First-principles data

| Compound | Space group | Case | Theory | Remark | Result |
|---|---|---|---|---|---|
| MgCp2 adsorbed on α-quartz SiO2(0001) with 9.7 geminal silanols per nm² | - | associative (non-dissociative) adsorption at 0.70 nm⁻² | r2SCAN+rVV10 | - | net QTAIM charge of the adsorbate 0.02 e; E$_{vac}$(after adsorption) − E$_{vac}$(before adsorption) 0.04 eV |
| WOBr3 adsorbed on W(110) | - | - | optB88-vdW//rev-vdW-DF2 | the same calculation in rev-vdW-DF2 missed its lab check; a bond is so stretched that an adsorbate may be little more than its pieces; some starts fell apart, so it may be short-lived | ΔE$_{ads}$ (negative for stable adsorption) -5.20 eV; reaction energy to form it from solid tungsten and gaseous HBr, H$_{2}$O and H$_{2}$ -5.99 eV |
| TaSi2 | P6422 | (10-10) surface, outer planes as cut: Ta/Si2/Si/Ta2 at depths of 0.0/0.7/1.3/2.1 Å | optB88-vdW//rev-vdW-DF2 | not checked against measurements | surface energy (at mid-range chemical potentials) 2.5 J/m^2 |
| monoclinic P21/c ZrO$_{2}$ doped with 18.8% Ti on the cation sites | - | cell and ions relaxed to zero stress, single Zr$_{26}$Ti$_{6}$O$_{64}$ SQS cell | PBEsol | not checked against measurements | shortest pseudocubic lattice parameter 5.072 angstrom; second-longest pseudocubic lattice parameter 5.149 angstrom; long-axis lattice parameter of the pseudocubic cell 5.271 angstrom |
| single layer of SnS-type GeS | - | under +4% biaxial strain, relaxed from a polar initial structure | r²SCAN | not checked against measurements | σ_2D along the armchair direction (tensile > 0) 1.00 N/m; normal component of the 2D stress tensor along zigzag (tension-positive convention) 2.16 N/m |
| GaN(0001) 2×2 (N adatoms, H-covered) | - | reaction In(CH3)3(g) + H* → In(CH3)2* + CH4(g) (exchange with a surface group; the molecule's C atom bonds to the surface group's H atom, and the rest of the molecule stays on the surface) at a surface N adatom, surface supercell of 1.05 nm² | rev-vdW-DF2//r2SCAN+rVV10 | not checked against measurements | activation energy from the adsorbed state 1.31 eV; transition state energy with respect to the isolated reactants 0.55 eV; activation energy of the reverse reaction starting from the adsorbed products 1.55 eV; ΔE‡_overall, largest rise from any state to a subsequent one, desorption step included 1.31 eV |
| amorphous InGaZnO$_{4}$ (a-InGaZnO$_{4}$) | - | Zn atom (neighbours O at 1.97, 2.02, 2.03 and 2.21 Å; H at 1.75 Å; nearest metal Zn at 2.85 Å; 1.75 Å from the defect) at interstitial H (charge -1; as H on metal; nearest metals Zn at 1.8 Å, In at 1.8 Å, In at 2.6 Å, In at 3.2 Å and Ga at 3.3 Å) | r²SCAN | such values missed their lab check; a learned potential made the glass; usually not the lowest form at this charge; includes a lasting rearrangement of the glass; the sign means little, as η is near 1 | zinc-67 quadrupolar coupling C_Q 14.3 MHz; η$_{Q}$ 0.95 |
| cubic scandium trialuminide | Pm$\bar{3}$m | cobalt at the scandium position, chemical potentials bounded by the elemental phases or spontaneous vacancy formation, competing compounds not considered | RPBE on r2SCAN geometries | not checked against measurements | defect formation energy of dissolved Co, Al-rich chemical potentials, bulk Co reference 0.25 eV; defect formation energy of dissolved Co, Sc-rich chemical potentials, bulk Co reference 1.99 eV |